Calculated properties

According to PET-OMAD-S+D3(BJ) (machine-learned potential), GaInS$_3$ (space group #160) has a formation energy of -0.68 eV per atom.
According to r²SCAN, LaAgSbF (space group P4/nmm) (-1% uniaxial strain along [001]) has a lattice constant a of 4.310 Å, a lattice constant c of 9.182 Å, a density of 7.544 g/cm³, a mean distance to the nearest neighbour of 2.738 Å, a shortest distance from Ag to its first shell of neighbours of 2.853 Å and a longest distance from Ag to its first shell of neighbours of 3.048 Å.